r2SCAN+rVV10//rev-vdW-DF2 predicts that (CH3)3CNH2 adsorbed on Ir(111) precovered with 1.9 (EtCp) per nm² (1.61 nm² cell) (remark: the same calculation in rev-vdW-DF2 missed its lab check on clean surfaces; the clean surface's cell may differ in width) has a weakening of adsorption relative to the clean surface (positive if weaker) of 0.30 eV.
optB88-vdW//rev-vdW-DF2 predicts that HCOOH adsorbed on the (0001) surface of Ru precovered with 1.9 chd per nm² (1.59 nm² cell, chd: 1,3-cyclohexadiene) (remark: the same calculation in rev-vdW-DF2 missed its lab check on clean surfaces; the clean surface's cell may differ in width) has a weakening of adsorption relative to the clean surface (positive if weaker) of -0.03 eV.